Relaxed structures from a DFT study of Au at the Σ5 (210)[001] symmetric tilt grain boundary in bcc Mo

They can include metastable forms and reference structures, such as a clean host or a free molecule. Learned potentials proposed many of the starting structures, and made any amorphous part.

A periodic cell (1 Au and 145 Mo atoms), relaxed in r2SCAN with the first 21 atoms held:
146
Lattice="12.6031 0 0 0 7.0453 0 0 0 26.1918" pbc="T T T"
Mo 9.452 1.679 0
Mo 4.401 1.765 0.131
Mo 6.965 1.769 0.29
Mo 2.405 4.184 1.033
Mo 5.536 4.225 1.046
Mo 8.645 4.182 1.039
Mo 11.814 4.15 1.012
Mo 0.781 6.439 1.406
Mo 10.29 6.401 1.434
Mo 7.126 6.347 1.508
Mo 3.927 6.376 1.476
Mo 11.779 6.347 24.684
Mo 2.375 6.376 24.716
Mo 5.52 6.439 24.786
Mo 8.614 6.401 24.758
Mo 0.765 4.225 25.146
Mo 3.897 4.184 25.158
Mo 7.091 4.15 25.18
Mo 10.26 4.182 25.152
Mo 11.94 1.769 25.902
Mo 1.901 1.765 26.061
Mo 11.821 1.418 2.28
Mo 2.431 1.405 2.367
Mo 8.661 1.39 2.45
Mo 5.532 1.388 2.487
Mo 0.813 3.519 3.024
Mo 10.243 3.519 3.038
Mo 3.976 3.533 3.069
Mo 7.095 3.526 3.087
Mo 8.685 5.65 3.725
Mo 2.38 5.66 3.703
Mo 5.53 5.653 3.739
Mo 11.837 5.658 3.659
Mo 0.801 0.687 4.404
Mo 3.95 0.691 4.445
Mo 10.268 0.683 4.421
Mo 7.104 0.69 4.462
Mo 2.375 2.823 5.138
Mo 11.832 2.829 5.125
Mo 5.527 2.836 5.196
Mo 8.683 2.822 5.168
Mo 0.803 4.92 5.803
Mo 3.954 4.934 5.848
Mo 10.258 4.92 5.813
Mo 7.103 4.934 5.86
Mo 2.389 7.042 6.527
Mo 8.67 7.04 6.547
Mo 11.833 7.033 6.502
Mo 5.526 7.036 6.582
Mo 0.797 2.095 7.233
Mo 10.261 2.092 7.244
Mo 3.948 2.102 7.273
Mo 7.104 2.102 7.283
Mo 2.383 4.199 7.925
Mo 8.676 4.198 7.943
Mo 11.831 4.203 7.939
Mo 5.529 4.214 7.992
Mo 0.857 6.352 8.566
Mo 10.193 6.353 8.577
Mo 3.962 6.34 8.681
Mo 7.092 6.341 8.691
Mo 11.828 1.312 9.398
Mo 2.383 1.366 9.382
Mo 5.526 1.363 9.429
Mo 8.668 1.364 9.396
Mo 0.798 3.445 9.997
Mo 10.254 3.44 10.005
Mo 3.934 3.517 10.051
Mo 7.112 3.519 10.061
Au 11.825 5.688 10.595
Mo 2.308 5.636 10.656
Mo 8.757 5.634 10.683
Mo 5.524 5.614 10.834
Mo 3.98 0.635 11.655
Mo 7.07 0.621 11.669
Mo 0.856 0.73 11.754
Mo 10.188 0.713 11.771
Mo 11.828 2.848 12.058
Mo 2.337 2.884 12.054
Mo 5.516 2.891 12.079
Mo 8.706 2.874 12.059
Mo 0.59 5.316 12.915
Mo 10.552 5.298 12.976
Mo 3.042 5.391 13.138
Mo 8.094 5.353 13.178
Mo 5.556 5.272 13.398
Mo 7.07 2.85 14.139
Mo 3.955 2.868 14.133
Mo 10.201 2.933 14.13
Mo 0.811 2.954 14.118
Mo 2.312 0.677 14.511
Mo 8.697 0.679 14.53
Mo 11.815 0.655 14.509
Mo 5.499 0.705 14.607
Mo 0.807 5.657 15.42
Mo 10.182 5.658 15.458
Mo 3.946 5.668 15.565
Mo 7.07 5.669 15.575
Mo 11.8 3.546 16.137
Mo 2.376 3.528 16.153
Mo 5.506 3.528 16.187
Mo 8.625 3.522 16.168
Mo 0.772 1.404 16.767
Mo 3.927 1.404 16.822
Mo 7.074 1.402 16.834
Mo 10.227 1.401 16.786
Mo 2.346 6.373 17.528
Mo 8.653 6.367 17.544
Mo 11.802 6.374 17.516
Mo 5.502 6.361 17.567
Mo 0.776 4.232 18.221
Mo 10.224 4.231 18.235
Mo 3.929 4.227 18.278
Mo 7.075 4.223 18.295
Mo 2.349 2.124 18.927
Mo 8.649 2.119 18.942
Mo 11.798 2.127 18.912
Mo 5.501 2.115 18.96
Mo 0.772 0.014 19.611
Mo 10.222 0.012 19.627
Mo 3.924 0.014 19.664
Mo 7.077 0.011 19.684
Mo 11.8 4.953 20.333
Mo 5.501 4.944 20.384
Mo 8.651 4.947 20.368
Mo 2.349 4.954 20.352
Mo 0.77 2.844 21
Mo 10.221 2.843 21.02
Mo 3.921 2.842 21.058
Mo 7.072 2.839 21.084
Mo 2.352 0.704 21.748
Mo 11.797 0.704 21.726
Mo 5.5 0.702 21.79
Mo 8.639 0.7 21.769
Mo 0.772 5.662 22.45
Mo 3.924 5.67 22.497
Mo 7.071 5.675 22.53
Mo 10.222 5.664 22.469
Mo 2.329 3.54 23.124
Mo 8.664 3.534 23.147
Mo 11.813 3.534 23.103
Mo 5.491 3.531 23.166
Mo 0.767 1.39 23.711
Mo 10.24 1.4 23.74
Mo 3.87 1.411 23.823
Mo 7.083 1.425 23.918

A slab (1 Au and 145 Mo atoms), relaxed in r2SCAN with the first 21 atoms held:
146
Lattice="12.6031 0 0 0 7.0453 0 0 0 38.36" pbc="T T F"
Mo 2.376 6.385 17.696
Mo 5.518 6.445 17.735
Mo 8.611 6.407 17.716
Mo 11.773 6.369 17.674
Mo 0.765 4.234 18.107
Mo 3.894 4.19 18.112
Mo 7.087 4.167 18.13
Mo 10.257 4.192 18.113
Mo 11.947 1.785 18.876
Mo 1.913 1.766 19.008
Mo 9.458 1.677 19.153
Mo 4.397 1.759 19.28
Mo 6.964 1.787 19.431
Mo 2.398 4.194 20.187
Mo 5.528 4.236 20.19
Mo 8.638 4.195 20.188
Mo 11.805 4.174 20.171
Mo 0.776 6.447 20.563
Mo 3.915 6.391 20.597
Mo 7.118 6.372 20.633
Mo 10.282 6.41 20.575
Mo 5.482 4.864 6.501
Mo 8.651 4.862 6.498
Mo 0.769 2.694 7.141
Mo 3.973 2.866 7.114
Mo 7.068 2.87 7.061
Mo 10.162 2.868 7.11
Mo 2.329 0.792 7.704
Mo 5.487 0.787 7.722
Mo 8.651 0.786 7.717
Mo 11.81 0.794 7.701
Mo 7.068 5.639 8.321
Mo 3.934 5.658 8.336
Mo 10.204 5.659 8.331
Mo 0.768 5.75 8.421
Mo 2.341 3.553 9.049
Mo 11.797 3.554 9.045
Mo 5.494 3.531 9.121
Mo 8.642 3.53 9.117
Mo 0.768 1.428 9.795
Mo 3.905 1.416 9.779
Mo 7.068 1.398 9.783
Mo 10.232 1.417 9.772
Mo 2.332 6.349 10.46
Mo 5.48 6.35 10.504
Mo 8.656 6.35 10.498
Mo 11.807 6.35 10.456
Mo 0.768 4.24 11.177
Mo 3.912 4.248 11.19
Mo 10.225 4.249 11.181
Mo 7.067 4.25 11.217
Mo 2.347 2.128 11.892
Mo 5.497 2.129 11.915
Mo 8.637 2.128 11.911
Mo 11.792 2.127 11.886
Mo 0.77 0.018 12.575
Mo 3.926 0.021 12.604
Mo 7.066 0.027 12.629
Mo 10.209 0.02 12.591
Mo 2.347 4.964 13.306
Mo 5.497 4.954 13.33
Mo 8.638 4.955 13.323
Mo 11.793 4.964 13.296
Mo 0.768 2.857 13.96
Mo 3.921 2.855 13.999
Mo 7.067 2.85 14.027
Mo 10.214 2.856 13.979
Mo 2.351 0.713 14.714
Mo 5.496 0.711 14.736
Mo 8.633 0.708 14.725
Mo 11.792 0.712 14.7
Mo 0.769 5.675 15.411
Mo 3.924 5.681 15.442
Mo 10.214 5.675 15.427
Mo 7.066 5.685 15.47
Mo 5.486 3.544 16.111
Mo 8.66 3.546 16.103
Mo 2.324 3.554 16.086
Mo 11.808 3.55 16.071
Mo 0.764 1.406 16.666
Mo 10.239 1.411 16.7
Mo 3.874 1.42 16.77
Mo 7.082 1.432 16.865
Mo 11.806 1.437 21.442
Mo 2.416 1.422 21.52
Mo 5.528 1.407 21.629
Mo 8.657 1.415 21.606
Mo 0.8 3.545 22.184
Mo 7.09 3.55 22.229
Mo 3.968 3.555 22.213
Mo 10.234 3.553 22.197
Mo 11.827 5.689 22.835
Mo 2.367 5.682 22.851
Mo 5.523 5.676 22.884
Mo 8.68 5.679 22.88
Mo 0.793 0.713 23.56
Mo 3.939 0.712 23.584
Mo 7.101 0.714 23.603
Mo 10.261 0.712 23.572
Mo 2.369 2.856 24.289
Mo 5.522 2.863 24.336
Mo 8.678 2.855 24.329
Mo 11.825 2.853 24.278
Mo 0.794 4.954 24.963
Mo 3.943 4.964 24.985
Mo 7.101 4.964 25.002
Mo 10.254 4.959 24.985
Mo 2.367 0.029 25.68
Mo 5.521 0.025 25.715
Mo 8.686 0.02 25.724
Mo 11.828 0.025 25.684
Mo 0.797 2.133 26.379
Mo 3.943 2.13 26.391
Mo 7.1 2.132 26.416
Mo 10.252 2.131 26.413
Mo 8.675 4.246 27.128
Mo 11.819 4.249 27.093
Mo 2.37 4.254 27.087
Mo 5.531 4.253 27.126
Mo 10.236 6.347 27.838
Mo 0.794 6.354 27.776
Mo 3.953 6.352 27.815
Mo 7.096 6.354 27.831
Mo 2.373 1.407 28.517
Mo 5.537 1.421 28.532
Mo 8.671 1.424 28.521
Mo 11.811 1.419 28.522
Mo 0.803 3.532 29.169
Mo 3.946 3.53 29.192
Mo 10.249 3.525 29.236
Mo 7.098 3.56 29.261
Mo 11.898 5.681 29.904
Mo 8.607 5.756 29.908
Mo 2.387 5.645 29.98
Mo 5.507 5.67 29.971
Mo 0.818 0.782 30.571
Mo 3.956 0.795 30.593
Mo 7.096 0.766 30.597
Mo 10.23 0.757 30.649
Mo 8.706 2.743 31.167
Mo 11.885 2.822 31.198
Mo 2.356 2.875 31.239
Mo 5.46 2.869 31.186
Mo 0.727 4.843 31.815
Mo 3.911 4.876 31.81
Au 10.299 5.041 31.997

A slab (1 Au and 146 Mo atoms), relaxed in r2SCAN with the first 21 atoms held:
147
Lattice="12.6031 0 0 0 7.0453 0 0 0 38.36" pbc="T T F"
Mo 2.376 6.385 17.696
Mo 5.518 6.445 17.735
Mo 8.611 6.407 17.716
Mo 11.773 6.369 17.674
Mo 0.765 4.234 18.107
Mo 3.894 4.19 18.112
Mo 7.087 4.167 18.13
Mo 10.257 4.192 18.113
Mo 11.947 1.785 18.876
Mo 1.913 1.766 19.008
Mo 9.458 1.677 19.153
Mo 4.397 1.759 19.28
Mo 6.964 1.787 19.431
Mo 2.398 4.194 20.187
Mo 5.528 4.236 20.19
Mo 8.638 4.195 20.188
Mo 11.805 4.174 20.171
Mo 0.776 6.447 20.563
Mo 3.915 6.391 20.597
Mo 7.118 6.372 20.633
Mo 10.282 6.41 20.575
Au 2.399 5.039 6.298
Mo 5.431 4.84 6.482
Mo 8.608 4.874 6.492
Mo 0.797 2.743 7.128
Mo 3.982 2.821 7.099
Mo 7.055 2.869 7.061
Mo 10.156 2.865 7.114
Mo 2.324 0.756 7.643
Mo 5.516 0.779 7.728
Mo 8.654 0.792 7.711
Mo 11.793 0.766 7.701
Mo 7.084 5.639 8.322
Mo 10.204 5.667 8.331
Mo 3.993 5.681 8.393
Mo 0.7 5.756 8.387
Mo 11.795 3.558 9.038
Mo 2.343 3.525 9.055
Mo 5.5 3.529 9.129
Mo 8.643 3.528 9.112
Mo 0.762 1.424 9.771
Mo 3.906 1.418 9.771
Mo 7.071 1.403 9.786
Mo 10.231 1.418 9.772
Mo 2.329 6.347 10.452
Mo 8.65 6.348 10.491
Mo 5.495 6.351 10.522
Mo 11.791 6.351 10.467
Mo 0.766 4.245 11.164
Mo 3.915 4.249 11.198
Mo 7.069 4.25 11.22
Mo 10.225 4.25 11.18
Mo 2.345 2.13 11.878
Mo 5.496 2.13 11.919
Mo 8.64 2.127 11.914
Mo 11.793 2.13 11.883
Mo 0.774 0.019 12.567
Mo 3.925 0.023 12.6
Mo 7.068 0.027 12.634
Mo 10.213 0.022 12.591
Mo 2.346 4.962 13.302
Mo 5.495 4.951 13.335
Mo 8.639 4.956 13.325
Mo 11.794 4.963 13.298
Mo 0.768 2.857 13.955
Mo 3.919 2.852 14
Mo 7.066 2.852 14.029
Mo 10.215 2.857 13.979
Mo 2.35 0.713 14.712
Mo 5.495 0.711 14.738
Mo 8.633 0.708 14.727
Mo 11.792 0.712 14.697
Mo 0.77 5.676 15.408
Mo 3.922 5.682 15.439
Mo 10.216 5.676 15.426
Mo 7.065 5.685 15.473
Mo 5.486 3.544 16.115
Mo 8.66 3.546 16.104
Mo 11.809 3.549 16.072
Mo 2.324 3.555 16.084
Mo 0.764 1.407 16.665
Mo 10.24 1.411 16.701
Mo 3.873 1.421 16.769
Mo 7.082 1.432 16.865
Mo 11.807 1.435 21.444
Mo 2.418 1.423 21.524
Mo 5.528 1.41 21.633
Mo 8.655 1.415 21.606
Mo 0.802 3.542 22.18
Mo 7.088 3.55 22.226
Mo 3.967 3.557 22.212
Mo 10.234 3.552 22.195
Mo 11.829 5.687 22.836
Mo 2.368 5.682 22.859
Mo 5.521 5.677 22.888
Mo 8.68 5.678 22.877
Mo 0.795 0.711 23.564
Mo 3.939 0.712 23.582
Mo 7.102 0.715 23.604
Mo 10.263 0.71 23.569
Mo 2.369 2.856 24.297
Mo 5.522 2.864 24.341
Mo 8.679 2.859 24.327
Mo 11.828 2.854 24.279
Mo 0.795 4.948 24.96
Mo 3.942 4.964 24.992
Mo 7.101 4.962 24.993
Mo 10.257 4.959 24.982
Mo 2.364 0.029 25.695
Mo 5.521 0.026 25.722
Mo 8.682 0.025 25.715
Mo 11.832 0.029 25.681
Mo 0.796 2.135 26.388
Mo 3.942 2.124 26.401
Mo 7.101 2.132 26.417
Mo 10.257 2.123 26.395
Mo 2.371 4.255 27.1
Mo 5.529 4.255 27.125
Mo 8.672 4.253 27.119
Mo 11.826 4.253 27.093
Mo 0.796 6.348 27.772
Mo 7.1 6.346 27.824
Mo 3.958 6.352 27.83
Mo 10.241 6.351 27.822
Mo 2.376 1.409 28.537
Mo 5.535 1.426 28.536
Mo 8.666 1.425 28.531
Mo 11.822 1.408 28.532
Mo 0.798 3.533 29.183
Mo 3.951 3.527 29.198
Mo 10.248 3.527 29.193
Mo 7.1 3.57 29.247
Mo 2.378 5.657 29.973
Mo 5.527 5.699 29.958
Mo 8.673 5.699 29.954
Mo 11.82 5.655 29.969
Mo 0.797 0.771 30.573
Mo 3.967 0.805 30.611
Mo 7.1 0.768 30.575
Mo 10.231 0.804 30.605
Mo 5.474 2.874 31.193
Mo 8.726 2.873 31.191
Mo 2.351 2.885 31.273
Mo 11.846 2.882 31.27
Mo 3.909 4.893 31.802
Mo 10.29 4.894 31.798
Mo 0.795 4.777 31.855

A slab (1 Au and 146 Mo atoms), relaxed in r2SCAN with the first 21 atoms held:
147
Lattice="12.6031 0 0 0 7.0453 0 0 0 38.36" pbc="T T F"
Mo 2.376 6.385 17.696
Mo 5.518 6.445 17.735
Mo 8.611 6.407 17.716
Mo 11.773 6.369 17.674
Mo 0.765 4.234 18.107
Mo 3.894 4.19 18.112
Mo 7.087 4.167 18.13
Mo 10.257 4.192 18.113
Mo 11.947 1.785 18.876
Mo 1.913 1.766 19.008
Mo 9.458 1.677 19.153
Mo 4.397 1.759 19.28
Mo 6.964 1.787 19.431
Mo 2.398 4.194 20.187
Mo 5.528 4.236 20.19
Mo 8.638 4.195 20.188
Mo 11.805 4.174 20.171
Mo 0.776 6.447 20.563
Mo 3.915 6.391 20.597
Mo 7.118 6.372 20.633
Mo 10.282 6.41 20.575
Mo 5.483 4.869 6.5
Mo 8.652 4.867 6.497
Mo 0.769 2.698 7.139
Mo 3.974 2.871 7.112
Mo 7.069 2.875 7.06
Mo 10.163 2.873 7.109
Mo 2.33 0.797 7.702
Mo 5.487 0.792 7.721
Mo 8.651 0.791 7.716
Mo 11.811 0.799 7.699
Mo 7.068 5.643 8.32
Mo 3.934 5.662 8.334
Mo 10.204 5.663 8.33
Mo 0.769 5.754 8.419
Mo 2.342 3.557 9.048
Mo 11.797 3.559 9.044
Mo 5.495 3.535 9.12
Mo 8.643 3.534 9.116
Mo 0.768 1.432 9.794
Mo 3.905 1.42 9.777
Mo 7.068 1.402 9.781
Mo 10.233 1.421 9.771
Mo 2.332 6.353 10.459
Mo 5.48 6.354 10.502
Mo 8.657 6.354 10.497
Mo 11.807 6.354 10.455
Mo 0.768 4.244 11.176
Mo 3.913 4.252 11.189
Mo 7.068 4.254 11.216
Mo 10.225 4.253 11.179
Mo 2.347 2.132 11.891
Mo 5.498 2.132 11.914
Mo 8.637 2.131 11.909
Mo 11.793 2.131 11.885
Mo 0.771 0.021 12.575
Mo 3.927 0.024 12.603
Mo 7.066 0.03 12.628
Mo 10.209 0.023 12.59
Mo 2.347 4.967 13.305
Mo 5.497 4.957 13.329
Mo 8.638 4.958 13.322
Mo 11.793 4.967 13.295
Mo 0.768 2.859 13.96
Mo 3.921 2.857 13.998
Mo 7.067 2.853 14.026
Mo 10.215 2.859 13.978
Mo 2.351 0.715 14.714
Mo 5.496 0.713 14.736
Mo 8.633 0.71 14.724
Mo 11.792 0.715 14.699
Mo 0.769 5.677 15.411
Mo 3.923 5.683 15.441
Mo 10.214 5.677 15.427
Mo 7.066 5.687 15.47
Mo 5.486 3.547 16.111
Mo 8.66 3.548 16.102
Mo 2.324 3.556 16.085
Mo 11.808 3.552 16.071
Mo 0.764 1.407 16.666
Mo 10.239 1.412 16.7
Mo 3.875 1.422 16.769
Mo 7.082 1.433 16.864
Mo 11.809 1.436 21.444
Mo 2.418 1.423 21.525
Mo 5.527 1.411 21.633
Mo 8.655 1.414 21.603
Mo 0.803 3.544 22.182
Mo 7.087 3.549 22.225
Mo 3.966 3.558 22.215
Mo 10.235 3.552 22.195
Mo 11.831 5.688 22.834
Mo 2.369 5.684 22.862
Mo 5.521 5.678 22.886
Mo 8.68 5.679 22.874
Mo 0.797 0.713 23.567
Mo 3.939 0.713 23.585
Mo 7.101 0.715 23.602
Mo 10.264 0.711 23.565
Mo 2.37 2.858 24.302
Mo 5.522 2.865 24.341
Mo 8.68 2.859 24.32
Mo 11.831 2.856 24.278
Mo 0.797 4.949 24.962
Mo 3.94 4.963 24.998
Mo 7.1 4.964 24.99
Mo 10.258 4.961 24.977
Mo 2.365 0.029 25.706
Mo 5.519 0.026 25.718
Mo 8.682 0.028 25.707
Mo 11.834 0.029 25.675
Mo 0.801 2.138 26.395
Mo 3.939 2.126 26.41
Mo 7.1 2.134 26.41
Mo 10.258 2.126 26.387
Mo 2.373 4.255 27.118
Mo 5.526 4.257 27.126
Mo 8.673 4.254 27.107
Mo 11.83 4.255 27.091
Mo 0.796 6.348 27.773
Mo 7.1 6.345 27.819
Mo 3.959 6.352 27.838
Mo 10.24 6.352 27.814
Mo 5.543 1.427 28.518
Mo 8.668 1.428 28.521
Mo 11.816 1.414 28.511
Mo 2.377 1.406 28.568
Mo 0.796 3.543 29.205
Mo 3.955 3.531 29.219
Mo 10.246 3.531 29.186
Mo 7.104 3.569 29.238
Mo 8.674 5.695 29.945
Mo 2.376 5.625 29.97
Mo 5.536 5.694 29.959
Mo 11.814 5.656 29.958
Mo 0.705 0.77 30.553
Mo 4.049 0.818 30.607
Mo 7.119 0.777 30.557
Mo 10.216 0.811 30.592
Mo 5.499 2.853 31.201
Mo 8.725 2.873 31.191
Mo 11.826 2.881 31.266
Mo 2.344 2.885 31.366
Mo 3.909 4.852 31.834
Mo 10.297 4.904 31.797
Mo 0.791 4.781 31.895
Au 2.358 0.091 32.604

A slab (1 Au and 145 Mo atoms), relaxed in r2SCAN with the first 21 atoms held:
146
Lattice="12.6031 0 0 0 7.0453 0 0 0 38.36" pbc="T T F"
Mo 2.376 6.385 17.696
Mo 5.518 6.445 17.735
Mo 8.611 6.407 17.716
Mo 11.773 6.369 17.674
Mo 0.765 4.234 18.107
Mo 3.894 4.19 18.112
Mo 7.087 4.167 18.13
Mo 10.257 4.192 18.113
Mo 11.947 1.785 18.876
Mo 1.913 1.766 19.008
Mo 9.458 1.677 19.153
Mo 4.397 1.759 19.28
Mo 6.964 1.787 19.431
Mo 2.398 4.194 20.187
Mo 5.528 4.236 20.19
Mo 8.638 4.195 20.188
Mo 11.805 4.174 20.171
Mo 0.776 6.447 20.563
Mo 3.915 6.391 20.597
Mo 7.118 6.372 20.633
Mo 10.282 6.41 20.575
Mo 5.482 4.862 6.501
Mo 8.651 4.861 6.497
Mo 0.768 2.691 7.139
Mo 3.972 2.863 7.113
Mo 7.067 2.869 7.059
Mo 10.162 2.867 7.109
Mo 2.329 0.791 7.702
Mo 5.486 0.786 7.72
Mo 8.65 0.785 7.716
Mo 11.809 0.792 7.699
Mo 7.067 5.638 8.32
Mo 3.933 5.656 8.334
Mo 10.203 5.658 8.329
Mo 0.767 5.749 8.419
Mo 2.341 3.552 9.048
Mo 11.796 3.554 9.044
Mo 5.494 3.53 9.119
Mo 8.642 3.53 9.115
Mo 0.768 1.428 9.794
Mo 3.904 1.416 9.777
Mo 7.067 1.398 9.781
Mo 10.232 1.417 9.771
Mo 2.332 6.349 10.459
Mo 5.479 6.35 10.503
Mo 8.656 6.35 10.497
Mo 11.806 6.35 10.455
Mo 0.767 4.24 11.176
Mo 3.912 4.248 11.189
Mo 10.224 4.249 11.18
Mo 7.067 4.25 11.216
Mo 2.347 2.128 11.89
Mo 5.497 2.128 11.914
Mo 8.637 2.128 11.909
Mo 11.792 2.127 11.885
Mo 0.77 0.018 12.574
Mo 3.926 0.021 12.603
Mo 7.066 0.027 12.628
Mo 10.209 0.02 12.59
Mo 2.347 4.964 13.305
Mo 5.496 4.954 13.329
Mo 8.637 4.955 13.322
Mo 11.793 4.964 13.295
Mo 0.768 2.857 13.96
Mo 3.921 2.855 13.998
Mo 7.067 2.85 14.027
Mo 10.214 2.856 13.978
Mo 2.351 0.713 14.713
Mo 5.496 0.71 14.736
Mo 8.633 0.708 14.724
Mo 11.792 0.712 14.699
Mo 0.769 5.675 15.411
Mo 3.924 5.681 15.441
Mo 10.214 5.675 15.427
Mo 7.066 5.685 15.47
Mo 5.485 3.544 16.11
Mo 8.66 3.546 16.102
Mo 2.324 3.555 16.086
Mo 11.808 3.551 16.071
Mo 0.764 1.406 16.666
Mo 10.24 1.411 16.701
Mo 3.874 1.421 16.77
Mo 7.082 1.432 16.865
Mo 11.81 1.435 21.439
Mo 2.417 1.423 21.521
Mo 5.529 1.409 21.635
Mo 8.656 1.414 21.607
Mo 0.803 3.545 22.186
Mo 3.969 3.556 22.211
Mo 7.089 3.552 22.232
Mo 10.234 3.552 22.195
Mo 11.828 5.688 22.833
Mo 2.371 5.684 22.857
Mo 5.523 5.676 22.891
Mo 8.679 5.677 22.88
Mo 0.796 0.71 23.559
Mo 3.942 0.714 23.588
Mo 7.102 0.714 23.606
Mo 10.261 0.712 23.575
Mo 2.369 2.855 24.288
Mo 5.526 2.86 24.346
Mo 8.676 2.856 24.331
Mo 11.829 2.853 24.27
Mo 0.796 4.951 24.96
Mo 3.941 4.961 24.99
Mo 7.102 4.967 25.01
Mo 10.259 4.956 24.979
Mo 2.366 0.03 25.691
Mo 5.526 0.029 25.728
Mo 8.678 0.028 25.721
Mo 11.83 0.03 25.677
Mo 0.797 2.136 26.375
Mo 3.942 2.127 26.406
Mo 7.101 2.129 26.425
Mo 10.257 2.126 26.4
Mo 2.373 4.255 27.089
Mo 5.534 4.254 27.12
Mo 8.668 4.252 27.113
Mo 11.826 4.253 27.082
Mo 3.958 6.344 27.826
Mo 10.242 6.342 27.818
Mo 0.797 6.358 27.766
Mo 7.1 6.354 27.877
Mo 2.37 1.409 28.536
Mo 5.51 1.44 28.517
Mo 8.693 1.439 28.512
Mo 11.829 1.408 28.532
Mo 0.798 3.541 29.173
Mo 3.935 3.539 29.195
Mo 10.265 3.538 29.191
Mo 7.101 3.546 29.266
Mo 5.47 5.645 29.938
Mo 8.731 5.644 29.932
Mo 2.37 5.67 29.965
Mo 11.83 5.668 29.962
Mo 0.798 0.778 30.562
Mo 3.999 0.79 30.578
Mo 10.2 0.79 30.572
Au 7.102 0.713 30.773
Mo 11.853 2.891 31.248
Mo 5.412 2.982 31.18
Mo 8.79 2.981 31.178
Mo 2.346 2.893 31.251
Mo 3.91 4.921 31.813
Mo 10.289 4.923 31.808
Mo 0.796 4.785 31.86

A slab (1 Au and 145 Mo atoms), relaxed in r2SCAN with the first 21 atoms held:
146
Lattice="12.6031 0 0 0 7.0453 0 0 0 38.36" pbc="T T F"
Mo 2.376 6.385 17.696
Mo 5.518 6.445 17.735
Mo 8.611 6.407 17.716
Mo 11.773 6.369 17.674
Mo 0.765 4.234 18.107
Mo 3.894 4.19 18.112
Mo 7.087 4.167 18.13
Mo 10.257 4.192 18.113
Mo 11.947 1.785 18.876
Mo 1.913 1.766 19.008
Mo 9.458 1.677 19.153
Mo 4.397 1.759 19.28
Mo 6.964 1.787 19.431
Mo 2.398 4.194 20.187
Mo 5.528 4.236 20.19
Mo 8.638 4.195 20.188
Mo 11.805 4.174 20.171
Mo 0.776 6.447 20.563
Mo 3.915 6.391 20.597
Mo 7.118 6.372 20.633
Mo 10.282 6.41 20.575
Mo 5.46 4.841 6.489
Mo 8.638 4.886 6.481
Mo 3.969 2.864 7.126
Mo 7.045 2.874 7.069
Mo 10.088 2.988 7.108
Mo 0.973 3.109 7.175
Au 11.841 0.786 7.561
Mo 5.481 0.781 7.717
Mo 8.67 0.786 7.739
Mo 2.278 0.781 7.77
Mo 7.058 5.648 8.324
Mo 3.909 5.67 8.32
Mo 10.19 5.652 8.312
Mo 0.785 5.6 8.382
Mo 11.805 3.533 9.027
Mo 5.492 3.527 9.131
Mo 8.633 3.537 9.111
Mo 2.376 3.562 9.11
Mo 0.8 1.44 9.795
Mo 3.91 1.395 9.77
Mo 7.062 1.401 9.773
Mo 10.198 1.429 9.795
Mo 11.807 6.362 10.421
Mo 2.336 6.336 10.478
Mo 8.66 6.344 10.491
Mo 5.48 6.352 10.502
Mo 0.76 4.249 11.182
Mo 3.922 4.253 11.216
Mo 7.074 4.252 11.22
Mo 10.229 4.26 11.173
Mo 2.351 2.127 11.9
Mo 5.501 2.125 11.927
Mo 8.64 2.129 11.901
Mo 11.789 2.126 11.88
Mo 0.765 0.019 12.571
Mo 3.925 0.024 12.607
Mo 7.069 0.028 12.626
Mo 10.214 0.023 12.583
Mo 2.35 4.958 13.316
Mo 5.499 4.953 13.329
Mo 8.639 4.952 13.322
Mo 11.791 4.967 13.285
Mo 0.766 2.855 13.955
Mo 3.925 2.853 14.01
Mo 7.069 2.85 14.033
Mo 10.22 2.856 13.967
Mo 2.35 0.711 14.711
Mo 5.499 0.706 14.74
Mo 8.635 0.709 14.717
Mo 11.794 0.71 14.698
Mo 0.769 5.674 15.41
Mo 3.923 5.682 15.442
Mo 10.216 5.675 15.423
Mo 7.07 5.686 15.469
Mo 5.488 3.545 16.108
Mo 8.661 3.546 16.105
Mo 2.324 3.552 16.088
Mo 11.807 3.552 16.068
Mo 0.764 1.406 16.666
Mo 10.239 1.412 16.697
Mo 3.876 1.42 16.773
Mo 7.082 1.432 16.865
Mo 11.807 1.435 21.443
Mo 2.418 1.423 21.523
Mo 5.528 1.41 21.633
Mo 8.655 1.414 21.605
Mo 0.802 3.542 22.18
Mo 7.088 3.55 22.226
Mo 3.968 3.557 22.211
Mo 10.233 3.552 22.196
Mo 11.829 5.687 22.835
Mo 2.368 5.683 22.859
Mo 5.521 5.677 22.887
Mo 8.68 5.678 22.877
Mo 0.795 0.711 23.563
Mo 3.939 0.713 23.581
Mo 7.102 0.714 23.603
Mo 10.263 0.71 23.568
Mo 2.369 2.856 24.297
Mo 5.522 2.864 24.341
Mo 8.68 2.859 24.326
Mo 11.828 2.855 24.278
Mo 0.795 4.948 24.959
Mo 3.942 4.964 24.991
Mo 7.101 4.962 24.992
Mo 10.257 4.959 24.981
Mo 2.364 0.029 25.695
Mo 5.521 0.027 25.721
Mo 8.682 0.025 25.714
Mo 11.832 0.03 25.68
Mo 0.796 2.135 26.387
Mo 3.942 2.124 26.4
Mo 7.101 2.132 26.416
Mo 10.257 2.123 26.394
Mo 2.371 4.255 27.099
Mo 5.529 4.255 27.124
Mo 8.672 4.254 27.117
Mo 11.826 4.253 27.091
Mo 0.796 6.348 27.771
Mo 7.1 6.346 27.823
Mo 3.958 6.352 27.828
Mo 10.241 6.351 27.821
Mo 2.376 1.409 28.536
Mo 5.535 1.426 28.534
Mo 8.666 1.425 28.529
Mo 11.822 1.408 28.53
Mo 0.798 3.533 29.182
Mo 3.951 3.527 29.197
Mo 10.248 3.527 29.192
Mo 7.1 3.57 29.245
Mo 2.378 5.657 29.971
Mo 5.527 5.7 29.956
Mo 8.673 5.699 29.952
Mo 11.82 5.655 29.967
Mo 0.797 0.771 30.571
Mo 3.967 0.805 30.609
Mo 7.1 0.768 30.574
Mo 10.231 0.804 30.604
Mo 5.474 2.874 31.191
Mo 8.727 2.873 31.189
Mo 2.351 2.885 31.271
Mo 11.846 2.883 31.268
Mo 3.909 4.893 31.8
Mo 10.29 4.894 31.796
Mo 0.795 4.777 31.853
